Calculated properties

## bimolecular gas-phase exchange RuCl2(CO)3 + Al(CH3)3 → Ru(CH3)Cl(CO)3 + Al(CH3)2Cl
ωB97X-D3(BJ) results
length of the reacting Ru–Cl bond in the first reactant: 2.31 Å
Mayer bond order in reactant 1 of the Ru–Cl bond involved in the reaction: 0.95
Hirshfeld charge q_Ru in reactant 1: 0.39 e
r(Al-C) for the reacting bond of reactant 2: 1.96 Å
MBO of the reacting Al–C bond in reactant 2: 1.05
Al Hirshfeld charge (reactant 2): 0.59 e